Within PBE0@PBE, antiperovskite Ca3NBi is found to have a calculated band gap E_g of 1.92 eV. tetragonal HfTi2Si2 [I4/mmm, #139] (-1.2% (110) biaxial strain) was studied in DFT (PBEsol), where its calculated band gap E_g equals 0.00 eV.